At the r2SCAN level, the In_Ga-F_N complex in hexagonal GaN (charge +2, atom: In with 3 N at 2.06 to 2.07 Å and 1 F at 2.27 Å, part of the defect) shows a Bader charge of In (ground state) of 1.57 e. At the r2SCAN level, amorphous Ru50Ti50 with one added In atom (relaxation started from the biggest holes in the network, averaged over sites) (remark: a learned potential made the glass) shows a Bader charge of In (at rest) of -0.22 e, a Bader volume of In (at rest) of 18.9 Å³, a magnetic moment of In (at rest) of 0 μB and a distance from In to its nearest atom (at rest) of 2.65 Å.